DFT results

K-phase YSiO2N (space group C2/c), (110) surface, ending in N over Si, from the bulk band edges
functional: DFT (r2SCAN)
electron affinity: 1.24 eV